Computed values

Formula & Case & Theory & Remark & Charge-state transition level (1−/0) under the CBM [eV] & Charge-state transition level (1−/0) referenced to the VBM [eV] \\
\hline
substitutional nitrogen impurity (N_O) in amorphous InGaZnO$_4$ prepared by melt quenching at 270 K/ps & O site originally coordinated by Ga (1.84 Å), two Zn (2.05 and 2.18 Å) and In (2.14 Å) & r²SCAN & a learned potential made the glass; not checked against measurements, and a related check on crystals missed; a single hole may be bound too weakly; one site in one model & 0.74 & 0.49 \\